Computed values

a-In–Ga–Zn–O with cation ratio In:Ga:Zn = 2:1:2, O atom (bonded to 2 Ga and 2 Zn; 3.41 Å from the defect) at an O vacancy holding one H (charge +1; as H on metal; the missing O was bonded to 1 In and 3 Zn; nearest metals Zn at 1.9 Å, Zn at 2.3 Å, Zn at 2.5 Å, In at 2.8 Å and Zn at 3.8 Å) by r²SCAN (remark: not checked against measurements; a learned potential made the glass; without the cell's charged background, about 0.2 eV higher per unit of positive charge; with the core hole its sign may differ) => initial-state O 1s core-level binding energy shift relative to the O average in the defect-free film -0.45 eV, initial-state O 1s core-level shift (CLS) from the same atom's binding energy in the pristine structure -0.05 eV
adsorbed Cu cluster of size n = 5 on Si(111) whose top Si atoms each carry one H, lowest form found, unreacted with the surface by r2SCAN+rVV10 (remark: this method missed its lab check; an atom lies within the surface; includes the cost of raising sunken adatoms to the surface; includes a change of depth between the clusters; a larger cell may hold a lower, longer shape; rests on an intact structure that is metastable against reacting with the surface) => single-atom removal energy, referenced to an isolated adatom on the surface 0.56 eV
exchange reaction MoOF4(g) + SiCl4(g) → MoOClF3(g) + SiCl3F(g) by ωB97X-D3(BJ) => entropy of the singlet-path transition state relative to the isolated reactants at 298 K and 1 bar -168.7 J/(mol K), change in zero-point energy from the separated reactants to the singlet-path transition state 2.0 kJ mol⁻¹
amorphous indium zinc oxide with an atomic In:Zn ratio of 1:2, O atom (bonded to 1 In and 3 Zn; 2.99 Å from the defect) at an O vacancy with one H 2.6 Å away (charge -1; as H on metal; the missing O was bonded to 2 In and 1 Zn; the metals nearest to the vacant site are Zn at 1.7 Å, In at 1.7 Å, In at 1.9 Å, In at 3.2 Å and Zn at 3.7 Å) by r²SCAN (remark: not checked against measurements; a learned potential made the glass; metals trap two of the electrons, and in HSE06 such forms are almost never as stable as charge +1; without the cell's charged background, about 0.2 eV higher per unit of positive charge; with the core hole its sign may differ) => initial-state O 1s core-level binding energy shift relative to the O average in the defect-free film -0.22 eV, initial-state O 1s core-level shift (CLS) from the same atom's binding energy in the pristine structure -0.09 eV